Simulation summary

DFT (PBEsol) run on VHf15Mg15UB64 [No. 191] finished: enthalpy of formation = -0.56 eV/atom
DFT (r2SCAN) run on Ga2CaO4 [No. 33] finished: total magnetic moment per atom = 0.00 μB/atom
DFT (r2SCAN) run on Sn4CoFe4 [No. 87] finished: enthalpy of formation = 0.20 eV/atom
r2SCAN+rVV10 run on Ge3MoTe3O2F16 [No. 5], neutral missing Te atom, Te-rich limit finished: E_form = 1.73 eV
hybrid DFT (HSE06) run on SnSe5 [No. 12] finished: computed direct band gap = 1.30 eV, computed band-gap energy (incl. SOC) = 0.77 eV
r2SCAN+U run on MnBa2O3 [No. 15] finished: total magnetic moment per atom = 0.00 μB/atom
DFT (r2SCAN) run on Ga2AgNaO4 [No. 164], (01-12) surface finished: specific surface energy = 0.78 J m⁻²
DFT (r2SCAN) run on Sr4BaSi2Se4 [No. 11] finished: theoretical density = 4.18 g/cc, E_hull (compound itself excluded from the hull) = 40 meV atom⁻¹, E_coh per atom = 4.42 eV/atom
DFT (r2SCAN) run on Al5Ag2Ta [No. 51], (001) surface, slab: large finished: r2SCAN-calculated fluorine adsorption energy ΔE_F = 0.00 eV
DFT (r2SCAN) run on Ta3Ti13N16 [No. 221] finished: enthalpy of formation = -1.78 eV/atom
r2SCAN+rVV10 run on Li2PbTeO6 [Pnn2], (101) surface finished: specific surface energy = 0.96 J m⁻²
an estimate of Ce³⁺'s light (r2SCAN+U ΔSCF and a learned potential's force constants, scaled to measurement) run on Cu3YI6 [No. 163] finished: estimated E_em (Ce³⁺, 5d→4f) = 2.78 eV